Calculated properties

amorphous In-Ga-Zn oxide (In:Ga:Zn = 2:1:2), O atom (bonded to 1 Ga and 3 Zn at 1.86 to 2.15 Å), defect-free, quenched sample 4 | LAK on r2SCAN geometries (remark: such values missed their lab check; a learned potential made the glass) | electric quadrupole coupling constant C_Q of the O-17 nucleus: 2.88 MHz
CaMgSi2O6 in the amorphous state, reaction Si-O + H2O → Si-OH + H-O of one molecule with one Si-O bond, for a representative 1.62 Å bond between the Si under attack (bound to 4 O) and the leaving-group O (bound to 1 Si and 2 Ca, at 94° and 108° to the bond) | PBE0-D3(BJ) on r2SCAN+rVV10 geometries (remark: barely checked against measurements; a learned potential made the glass; other bonds change too; probably about 0.2 eV too low, to judge by coupled cluster on molecules; the search is unsure in glasses with a metal; the highest of 2 saddles; includes the molecule's move from another atom, where it may react more easily; a higher saddle may lie on the way) | reaction barrier measured from the molecule's most stable state beside the bond: 1.16 eV
Hf(NMe2)4 adsorbed on bare α-MoO3(010), coverage 0.77 per nm², intact | r2SCAN+rVV10 (remark: the gap nearly closes, so it's sensitive to the cell and method) | shortest Hf-O bond length between adsorbate and surface: 2.19 Å | largest Δd(Hf-N) on adsorption: 0.143 Å | largest Δd(C-H) on adsorption: 0.010 Å
intralayer interstitial H in free-standing monolayer ZrS2 (1T phase) | dielectric-dependent range-separated hybrid r2SCAN (remark: a shallow level, mostly set by the cell's size; depends on the cell's size; the same atoms are lower as another defect; one charge is never the lowest in HSE06 (negative U); such values missed their lab check) | trap level Et − Ev (+/0): 2.19 eV | trap depth Ec − Et (+/0): 0.67 eV | (+1/0) charge transition level relative to the vacuum level: -5.32 eV